According to ωB97X-D3(BJ), gas-phase ligand exchange between MoF₆ and AlH(CH₃)₂ to form MoHF₅ and Al(CH₃)₂F has a first reactant's reacting Mo–F bond length of 1.82 Å, a Mayer's bond order for the reacting molybdenum-fluorine bond in the first-listed reactant of 0.97, a first reactant's Hirshfeld charge on molybdenum of 1.15 e, a length of the reacting Al–H bond in the second reactant of 1.59 Å, a Mayer bond order of the second reactant's reacting aluminum–hydrogen bond of 0.94 and an aluminum partial charge in reactant 2 (Hirshfeld scheme) of 0.55 e.
According to r2SCAN+rVV10, antipolar orthorhombic (Pbca) Hf0.5Zr0.5O2 with Sr on 3.12% of the cation sites and compensating vacancies on 1.56% of the O sites (stress-free, one quasi-random Zr16Hf15SrO63 cell) (remark: not checked against measurements) has a smallest pseudocubic lattice constant of 5.018 Å, an intermediate pseudo-cubic cell parameter of 5.094 Å and a max(apc, bpc, cpc) of 5.255 Å.
According to HSE06, manganese-doped HfO₂, monoclinic P21/c polymorph, 6.25% cation-site substitution, 3.12% of O sites vacant as compensation (zero stress, one Hf₃₀Mn₂O₆₂ special quasirandom structure (SQS)) (remark: not checked against measurements) has a one third of the trace of the optical dielectric tensor of 4.20.
According to transition-state theory on optB88-vdW//r2SCAN+rVV10, MoCl5 adsorbed on a full inhibitor layer of methanesulfonic acid (bound by MeSO3H → CH3SO3* + ½ H2; 5.9 per nm²) on clean (110) surface of molybdenum (supercell area 1.54 nm², p_gas = 10 Pa) (remark: not checked against measurements; each molecule is taken to wait as the bound ion; the adsorbed precursor is ionized, so this holds only at about one per cell; with estimated vibrations) has a log10 of the equilibrium site occupancy (fraction of sites) by the intact molecule at 400 °C, neglecting reactions of -3.5.
At the LAK on r2SCAN geometries level, a Ga atom (bonded to 4 O; 3.71 Å from the defect) at an O vacancy holding one H (charge +1; as H on metal; the missing O was bonded to 1 Ga and 2 Zn; nearest metals Ga at 1.7 Å, Zn at 1.8 Å, Zn at 2.4 Å, Zn at 3.3 Å and Zn at 3.4 Å) in reduced-density amorphous InGaZnO₄ (ρ = 5.53 g cm⁻³) (remark: such values missed their lab check; a learned potential made the glass) shows a ⁷¹Ga quadrupole coupling C_Q (eQV_zz/h) of 24.7 MHz.
According to optB88-vdW//rev-vdW-DF2, the reaction Rh(acac)(CO)2* + O* → Rh(CO)2* + CH3C(O)2CHC(CH3)O* on Rh(111) (acac: acetylacetonate) (remark: the same calculation in rev-vdW-DF2 missed its lab check; the saddle is only one stage's, and another may be higher; DFT didn't follow the whole path) has an activation barrier with respect to the separately adsorbed reactants of 1.66 eV.
At the LAK + Boltzmann transport with a constant mean free path level, LaMg₄Cu in P6̄2m (cell and coordinates from the r²SCAN meta-GGA) (remark: the same calculation in r2SCAN missed its lab check; so anisotropic that a polycrystal's value can lie far from the mean) shows an apparent carrier concentration from the magnitude of the mean Hall coefficient at 295 K of 1.83 ×10²² cm⁻³ and a Hall mobility at 295 K normalized to a 1 nm mean free path of 1.81 cm² V⁻¹ s⁻¹.
According to LAK ΔSCF on r2SCAN geometries, an O atom (of a hydroxyl; neighbours Ga at 2.01 Å (which has 5 O), Zn at 2.14 Å (4 O), In at 2.33 Å (6 O); H at 0.985 Å; 0.98 Å from the defect) at interstitial H (charge +1; as a hydroxyl; nearest metals Ga at 2.5 Å, Zn at 2.7 Å, In at 2.8 Å, Ga at 3.4 Å and Ga at 3.4 Å) in amorphous mixed oxide of indium, gallium and zinc in the atomic proportions 1:3:2 (remark: a learned potential made the glass; without the cell's charged background, about 0.2 eV higher per unit of positive charge) has an O 1s core-level binding energy shift relative to the O average in the defect-free film of 2.03 eV.
At the HSE06 level, the Ir_Al defect in zinc-blende AlAs shows a lower end of the stable charge-state range of -1 e.
At the PBEsol on r2SCAN+rVV10 geometries level, the anatase polymorph of TiO₂ with 1 Ba and 2 Ta incorporated substitutionally at Ti sites for every 16 formula units (relaxed to zero stress, lowest-energy configuration sampled, SG P1, axes as in ideal anatase, a ≤ b) (remark: this method missed its lab check) shows a high-frequency dielectric constant along a of 6.07, a high-frequency dielectric constant along b of 6.10 and an electronic (ion-clamped) permittivity along c of 5.52.
At the rev-vdW-DF2//r2SCAN+rVV10 level, the reaction N-H* + Ti(NMe2)4 → N-Ti(NMe2)3* + HNMe2 (first ligand exchange) on β-phase Si₃N₄(0001) with surface group densities of 6.0 nm⁻² (NH₂) and 6.0 nm⁻² (NH) (1.50 nm² simulation cell) (remark: r2SCAN+rVV10 missed its lab check on barriers) shows an activation barrier from the adsorbed state of 1.23 eV, an energy of the transition state above the separated reactants of 0.51 eV and a reverse activation barrier measured from the adsorbed final state of 0.39 eV.
At the HSE06 level, the Zn_Mg defect in MgO in Fm3̄m (ground-state structure at each charge state q) (remark: not checked against measurements) shows a relaxation volume in charge state 0 of 1.0 Å^3, a dE_f/dε for biaxial strain in the (001) plane, tension positive, q = 0 of -14 meV/% and a ∂E_form/∂ε for [110] uniaxial loading with free lateral relaxation, tensile strain positive, charge 0 of -7 meV/%.
According to scalar-relativistic ωB97M-V, an isolated system of one neutral iron atom and one neutral bromine atom (lowest electronic state obtained, classical binary collision, repulsive part of the potential only, energy in the centre-of-mass frame) (remark: not checked against measurements) has a σm at 100 eV of 3.77 Å², a σm at 300 eV of 2.36 Å², a σm at 1000 eV of 1.27 Å² and a σm at 3000 eV of 0.635 Å².
At the PBEsol on r2SCAN+rVV10 geometries level, a freestanding ZrO₂ membrane with (100) faces and 6 cation layers, derived from the monoclinic P21/c polymorph (2 HCl adsorbed on each surface per 28 Å² cell) (remark: not checked against measurements; sensitive to the arrangement of H) shows a magnitude of the vacuum-level offset between the two faces of 0.00 eV.
At the B2GP-PLYP-D3(BJ)//ωB97X-D3(BJ) level, the gas-phase ion-pair formation e⁻ + Si(OMe)3(OtBu) → Si(OMe)2(OtBu)⁺ + OCH3⁻ + e⁻ (remark: not checked against measurements) shows a thermochemical threshold at 0 K of 9.54 eV.
According to ωB97M-V/C-PCM//B3LYP-D4, the cleavage by aqueous HF of the Hf–N bond in a Hf(OH)₃-NHHf(OH)₃ cluster modeling the oxidized surface of hafnium nitride (with 3 extra explicit water molecules and 1 M etchant, route where the new group first attaches to the metal) (remark: this method missed its lab check; the change with temperature is unreliable; rough, as its top isn't a saddle; the metal has fewer neighbors than in many solids, so may react far more easily than its film; the metal may hold too few waters; ωB97M-V's barriers on metals are below measured ones; forms with a further bridge, which can be much lower, were left out) has a base-10 logarithm of the per-bond Eyring rate in s⁻¹ at 80 °C and an etchant concentration of 1 mol L⁻¹ of 5.6.